Calculated properties

the reaction Ir(MeCp)(cod)(g) + 9/2 CH3OH(g) → Ir(s) + 7 C2H4(g) + 9/2 HCHO(g) (cod: 1,5-cyclooctadiene) was studied in optB88-vdW//rev-vdW-DF2 (remark: this method missed its lab check, putting depositions too far uphill), where its reaction energy from total electronic energies equals 6.44 eV, its Gibbs free energy change at 200 °C for gaseous reactants and products each at 1 bar equals 0.69 eV, its Gibbs free energy change at 300 °C for gaseous reactants and products each at 1 bar equals -0.33 eV and its Gibbs free energy change at 400 °C for gaseous reactants and products each at 1 bar equals -1.34 eV. the reaction Ni(CH2CHCH2)Cp(g) + 2 SiH3Cl(g) → NiSi2(s) + 4 C2H2(g) + 3 H2(g) + 2 HCl(g) was studied in RPBE//rev-vdW-DF2 (remark: this method missed its lab check, putting depositions too far uphill), where its reaction energy from total electronic energies equals 7.92 eV, its Gibbs free energy change at 200 °C for gaseous reactants and products each at 1 bar equals 3.37 eV, its Gibbs free energy change at 300 °C for gaseous reactants and products each at 1 bar equals 2.54 eV and its Gibbs free energy change at 400 °C for gaseous reactants and products each at 1 bar equals 1.70 eV. Within r2SCAN+rVV10//rev-vdW-DF2, the reaction Co(tmeda)Cl2(g) + 4 SiH3Cl(g) → CoSi2(s) + tmeda(g) + 2 SiHCl3(g) + 5 H2(g) (tmeda: tetramethylethylenediamine) (remark: this method missed its lab check, putting depositions too far uphill) is found to have a reaction energy from total electronic energies of -2.06 eV, a Gibbs free energy change at 200 °C for gaseous reactants and products each at 1 bar of -3.60 eV, a Gibbs free energy change at 300 °C for gaseous reactants and products each at 1 bar of -3.87 eV and a Gibbs free energy change at 400 °C for gaseous reactants and products each at 1 bar of -4.15 eV. the reaction Ta(CH3O)5(g) + 2 SiH3CH3(g) → TaSi2(s) + 5 CO(g) + 19/2 H2(g) + 2 CH4(g) was studied in optB88-vdW//rev-vdW-DF2 (remark: this method missed its lab check, putting depositions too far uphill), where its reaction energy from total electronic energies equals 9.81 eV, its Gibbs free energy change at 200 °C for gaseous reactants and products each at 1 bar equals -0.04 eV, its Gibbs free energy change at 300 °C for gaseous reactants and products each at 1 bar equals -1.71 eV and its Gibbs free energy change at 400 °C for gaseous reactants and products each at 1 bar equals -3.39 eV. the reaction MoOCl4(g) + 5 SiH3N(CH3)2(g) → MoSi2(s) + 5 CH3NCH2(g) + 2 SiCl2(g) + SiO(g) + 10 H2(g) was studied in r2SCAN+rVV10//rev-vdW-DF2 (remark: this method missed its lab check, putting depositions too far uphill), where its reaction energy from total electronic energies equals 8.95 eV, its Gibbs free energy change at 200 °C for gaseous reactants and products each at 1 bar equals 0.31 eV, its Gibbs free energy change at 300 °C for gaseous reactants and products each at 1 bar equals -1.21 eV and its Gibbs free energy change at 400 °C for gaseous reactants and products each at 1 bar equals -2.75 eV. Within RPBE//rev-vdW-DF2, the reaction TiCpCl3(g) + 7/2 SiH3N(CH3)2(g) → TiSi2(s) + 7/2 CH3NCH2(g) + 3/2 SiCl2(g) + 5/2 C2H4(g) + 9/2 H2(g) (remark: this method missed its lab check, putting depositions too far uphill) is found to have a reaction energy from total electronic energies of 6.44 eV, a Gibbs free energy change at 200 °C for gaseous reactants and products each at 1 bar of 0.97 eV, a Gibbs free energy change at 300 °C for gaseous reactants and products each at 1 bar of -0.05 eV and a Gibbs free energy change at 400 °C for gaseous reactants and products each at 1 bar of -1.07 eV. Within optB88-vdW//rev-vdW-DF2, the reaction Ni(iPr-dad)2(g) + SiH3N(CH3)2(g) → NiSi(s) + CH3NCH2(g) + 10/3 CH3CCH(g) + 2 CH3CN(g) + 2 HCN(g) + 22/3 H2(g) (iPr-dad: 1,4-diisopropyl-1,4-diazabutadiene) (remark: this method missed its lab check, putting depositions too far uphill) is found to have a reaction energy from total electronic energies of 13.72 eV, a Gibbs free energy change at 200 °C for gaseous reactants and products each at 1 bar of 1.82 eV, a Gibbs free energy change at 300 °C for gaseous reactants and products each at 1 bar of -0.24 eV and a Gibbs free energy change at 400 °C for gaseous reactants and products each at 1 bar of -2.31 eV. the reaction Ta(CH3O)5(g) + 4 [Al(N(CH3)2)3]2(g) → Al3Ta(s) + 5 Al(N(CH3)2)2(CH3O)(g) + 14 CH3NCH2(g) + 7 H2(g) was studied in optB88-vdW//rev-vdW-DF2 (remark: this method missed its lab check, putting depositions too far uphill), where its reaction energy from total electronic energies equals 27.97 eV, its Gibbs free energy change at 200 °C for gaseous reactants and products each at 1 bar equals 8.74 eV, its Gibbs free energy change at 300 °C for gaseous reactants and products each at 1 bar equals 5.31 eV and its Gibbs free energy change at 400 °C for gaseous reactants and products each at 1 bar equals 1.87 eV.